DFT results

With r2SCAN, we obtain for Ga₄AlAs₂N₃ (space group P1, triclinic) a me* of 0.12 m_0.

Calculations on La₅TiAl₂C₂ (space group I4/mmm, tetragonal) with PBEsol yield a density of states N(E) averaged over approximately EF ± 0.4 eV of 0.774 states/eV per atom, a G_VRH of 40.43 GPa, a Hill-averaged Young's modulus of 101.5 GPa, a frequency of the highest optical mode at Γ in the computed cell of 524.4 cm^-1, a Poisson's ratio (Voigt–Reuss–Hill average) of 0.255 and a longitudinal wave velocity of the polycrystalline aggregate of 4.708 km/s.

Calculations on Sc3GaO (space group Pmmm) with MS2 yield an E_form of -1.50 eV/atom.

With vdW-DF2, we obtain for Cs₂AuI (space group R3̄m, rhombohedral) a me* of 0.40 m_0.

With LDA, we obtain for Mg₄SiGeO₈ (space group P3m1, trigonal) (remark: doubtful: it includes the strain energy of another functional's geometry) an E_form of -2.90 eV/atom.

With r2SCAN, we obtain for CoInSi (space group P2₁/m, monoclinic) (+1% biaxial strain in the (010) plane) a distance from Si to its farthest first-shell neighbor of 2.534 Å and an out-of-plane strain normal to (010) of -0.927 %.

Calculations on La4O (space group Pm-3m) with MACE-MPA-0 (machine-learned potential) yield an atomic volume of 28.3 Å³/atom.

With PBEsol, we obtain for Ag₂HgSnS₂Se₂ (space group Fmm2, orthorhombic) a G_VRH of 14.22 GPa, a Hill-averaged Young's modulus of 39.39 GPa, a Poisson's ratio (Voigt–Reuss–Hill average) of 0.385, a longitudinal wave velocity of the polycrystalline aggregate of 3.517 km/s, an isotropic aggregate VS of 1.521 km/s and an elastic Debye temperature θD of 173.6 K.

With HSE06, we obtain for ZrMoN (space group P4/nmm, tetragonal) an atomic volume of 13.3 Å³/atom.

Calculations on ZrTa3Ge4Te4 (space group I4mm) with LDA yield an atomic volume of 21.3 Å³/atom.

Calculations on ScGaAl₂N₄ (space group P4mm, tetragonal) with mBJ yield a me* of 0.38 m_0.

Calculations on MgHg₂O₃ (space group P3m1, trigonal) with HSE06 yield a computed bandgap of 0.00 eV.